First-principles data

Formula  System  Method  Remark  Oxygen-17 quadrupolar coupling C_Q [MHz]  EFG asymmetry parameter η
amorphous In-Ga-Zn oxide (In:Ga:Zn = 2:1:3)  O atom (bonded to 2 In and 2 Zn; 3.22 Å from the defect) at an O vacancy holding one H (charge -1; as H on metal; the missing O was bonded to 1 Ga and 3 Zn; nearest metals Ga at 1.8 Å, Zn at 1.9 Å, Zn at 2.5 Å, Zn at 2.9 Å and Zn at 3.3 Å)  r²SCAN  such values missed their lab check; a learned potential made the glass; it may ionize in a larger cell; metals trap two of the electrons, and in HSE06 such forms are almost never as stable as charge +1  2.79  0.14